Within r²SCAN, the 24 Zn atoms in InGaZnO4 in a low-density amorphous state at 5.53 g/cm³ (pristine, quenched model 6) (remark: such values missed their lab check; a learned potential made the glass) is found to have a mean size of the quadrupole coupling C_Q of ⁶⁷Zn (over all) of 22.7 MHz, a mean size of the quadrupole coupling C_Q of ⁶⁷Zn (over the 20 bonded to 4 O) of 23.8 MHz and a mean size of the quadrupole coupling C_Q of ⁶⁷Zn (over the 4 bonded to 5 O) of 17.3 MHz.